DFT results

rhombohedral K₂Ba₃O₄ (R-3m) / r²SCAN / shear modulus: 24 GPa / Young's modulus: 60 GPa